Simulation summary

K2SiP2 (Ibam) | DFT-HSE06 | calculated widest gap in the density of states around EF 1.965 eV | calculated gap between the highest occupied and lowest unoccupied levels 1.965 eV
PdTeSe (P21/m), (010) surface, 9.8 Å film | HLE17 | workfunction 5.83 eV
BeHgS4Zn2 (R3m, no. 160) | DFT-PBEsol | θD from elastic constants 306.6 K
In2S3 (Cm, no. 8), two-dimensional crystal, 3 layers | rVV10 | energy of cleavage 0.37 J/m²
C3Si4Sn3 (Cm, no. 8) | PET-MAD-S 1.6 (machine-learned potential) | Hill shear modulus 61.63 GPa | E_VRH 156.2 GPa | Poisson's ratio (Hill) 0.268 | longitudinal wave speed cL in a polycrystal 6.184 km/s | transverse wave speed cT in a polycrystalline solid 3.483 km/s | θD from elastic constants 453.2 K
AlNb2Pt9 (P4/mmm, no. 123), Zn substitutional on Pt (site 3 of 4), 1 in 18 | DFT-r2SCAN | unit-cell edge length a 3.955 Å | unit cell dimension c 11.78 Å | mean dopant-site bond length (CN = 12) 2.779 Å | relative variation of the volume per atom -0.271 %
Ag2AlCu2GaTi2 (P-4m2, no. 115) | AM05 (remark: doubtful: the cells may differ in a second way, such as a distortion that only some of them made, so their differences needn't come from the stated change) | density of states N(E) averaged over approximately EF ± 0.4 eV 0.578 states/eV per atom
CaSb7Te6 (Pm), close pair | DFT-HSE06 (remark: doubtful: it includes the strain energy of another functional's geometry) | pair interaction energy (negative = attractive) 0.320 eV
AuLa2Rh3 (R-3m, no. 166), neutral Au vacancy, 24-atom cell | DFT-r2SCAN | density of states N(E) averaged over approximately EF ± 0.4 eV 0.656 states/eV per atom
Ti6Ni7 (R-3m), (10-11) surface, 8.1 Å film | DFT-r2SCAN | net spin moment 0.23 μ_B/atom
C3GaTi4 MAX phase, N substitutional on C (site 2 of 2), 16.7% N | DFT-HSE06 | density of states N(E) averaged over approximately EF ± 0.4 eV 0.242 states/eV per atom
CoErIn5 (P4/mmm, no. 123), Cu substitutional on Co, 1 in 4 | MACE-MPA-0 (machine-learned potential) | ΔE_sub 0.11 eV